ZnGa2Se3Te [#5]; PET-OMat-S (machine-learned potential); ΔEf: -0.56 eV/atom
Zr2Ag3 [#129], (100) facet, film thickness 3.5 Å; r2SCAN meta-GGA; average distance from each atom to its closest neighbor: 2.814 Å; slab thickness between the outermost nuclei: 1.787 Å; shortest interatomic distance: 2.790 Å